Q: What does HSE06 give for the (110) facet of Ru2CoCuAl2 intermetallic (space group P4/mmm) (slab thickness = 4.1 Å)?
A: The net magnetic moment is 0.67 μB/atom.

Q: What does vdW-DF-C09 give for the Ba2PoMnO6 (110) surface (space group Fm-3m) (slab thickness = 8.7 Å) (remark: not the ground state)?
A: The net magnetic moment is 0.30 μB/atom.

Q: What does LDA give for the (110) surface of RhCo3 (space group P4/mmm) (7.2 Å film)?
A: The net magnetic moment is 1.37 μB/atom.

Task: estimate the OFR2 result for LaCo2 intermetallic (space group P6/mmm).
Answer: net magnetic moment 0.46 μB/atom

Task: estimate the PBEsol result for a slab model of the (110) surface of strontium titanium fluoride SrTiF6 (approximately 9 Å thick, indexed in the ordered unit cell, with Br on the outermost F sites).
Answer: net magnetic moment 0.03 μB/atom

Task: estimate the r²SCAN+SOC result for BaCaRuAlO6 (space group F-43m) (remark: not the ground state).
Answer: net magnetic moment 0.30 μB/atom

Task: estimate the LDA+U result for CuTa2O6 (space group P-1) (remark: not the ground state).
Answer: net magnetic moment 0.11 μB/atom

Task: estimate the r²SCAN result for a slab model of the (11-20) surface of PtPdNi2 intermetallic (~8 Å thick, outermost Pd replaced by Co).
Answer: net magnetic moment 0.75 μB/atom

Task: estimate the LDA result for the (100) facet of cobalt silicide Co3Si (space group Pmmn) (slab thickness = 4.0 Å).
Answer: net magnetic moment 1.00 μB/atom

Task: estimate the LDA result for the (001) surface of Cs2IrOCl5 (space group Cmcm) (12.9 Å film).
Answer: net magnetic moment 0.22 μB/atom

Task: estimate the PBEsol result for Mn2FeRuNi2Ga2 (space group P-4m2).
Answer: net magnetic moment 1.00 μB/atom

Task: estimate the PBEsol result for the (11-20) surface of FePtPdNi (space group R3m) (5.3 Å film).
Answer: net magnetic moment 1.11 μB/atom

Q: What does HISS give for the (110) surface of FePt4 (space group I4/m) (4.3 Å film) (remark: doubtful: the cells may be in different spin or electronic states, so their differences needn't come from the stated change)?
A: The net magnetic moment is 1.16 μB/atom.

Task: estimate the rVV10 result for CePd2Al2In6 intermetallic (space group C2/m).
Answer: net magnetic moment 0.09 μB/atom

Task: estimate the PBEsol result for the (110) facet of Hf2CrIn intermetallic (space group P4/mmm) (slab thickness = 6.9 Å) (remark: doubtful).
Answer: net magnetic moment 0.26 μB/atom

Task: estimate the HSE12s result for Sm2CrMoO8 (space group I-4m2).
Answer: net magnetic moment 1.00 μB/atom

Task: estimate the HLE16 result for Li2MnBr2Cl2 (space group Pmm2).
Answer: net magnetic moment 0.71 μB/atom

Q: What does HSE06 give for the iron nickel selenide FeNiSe4 (space group P21/c)?
A: The net magnetic moment is 0.33 μB/atom.

Q: What does LDA give for a slab model of the (100) surface of Mn3Ga2Al2 intermetallic (approximately 8 Å thick, indexed in the ordered unit cell, with Sn on the outermost Al sites)?
A: The net magnetic moment is 1.18 μB/atom.

Q: What does PBEsol give for HfNi8 intermetallic (space group I4/mmm)?
A: The net magnetic moment is 0.21 μB/atom.

Q: What does optB88-vdW give for NbAu6Ni intermetallic (space group P4/mmm)?
A: The net magnetic moment is 0.03 μB/atom.

Task: estimate the LDA result for a (100) film of Pt4Ni4Ga (about 8 Å thick (on the ordered crystal's own axes), with Fe for the outermost Ni).
Answer: net magnetic moment 0.83 μB/atom

Q: What does PBEsol give for MnFeNi5Ga intermetallic (space group Amm2)?
A: The net magnetic moment is 0.89 μB/atom.

Task: estimate the r²SCAN result for the (100) facet of Fe5Ni7 intermetallic (space group C2/m) (slab thickness = 15.8 Å).
Answer: net magnetic moment 1.64 μB/atom

Q: What does r²SCAN+rVV10 give for the (11-20) facet of CoAg2Cu intermetallic (space group R3m) (slab thickness = 8.1 Å)?
A: The net magnetic moment is 0.49 μB/atom.

Q: What does r²SCAN give for a (100) film of Ti3PdAl2 (about 10 Å thick ({110} on the underlying tetragonal axes), with Zn for the outermost Al) (remark: doubtful)?
A: The net magnetic moment is 0.45 μB/atom.

Task: estimate the PBEsol result for the (100) surface of La3Mn2N5 (space group Immm) (5.4 Å film) (remark: not the ground state).
Answer: net magnetic moment 0.37 μB/atom

Task: estimate the SOGGA result for a slab model of the (110) surface of barium vanadium sulfide BaVS3 (≈11-Å-thick layer).
Answer: net magnetic moment 0.09 μB/atom

Q: What does HSE06 give for the (110) surface of HfNbMn2 (space group Fm-3m) (4.3 Å film)?
A: The net magnetic moment is 0.94 μB/atom.

Task: estimate the LDA result for Co4PtNi2 intermetallic (space group R3m).
Answer: net magnetic moment 1.17 μB/atom

Task: estimate the PBEsol result for FeCoPt2Ni3 (space group P2/m).
Answer: net magnetic moment 1.01 μB/atom

Q: What does vdW-DF2 give for the manganese iron silicide MnFeSi2 (space group P21)?
A: The net magnetic moment is 0.23 μB/atom.